{"compound": "BeZnS2", "space_group": "R3m", "method": "MS2", "V/N [A^3/atom]": 16.8}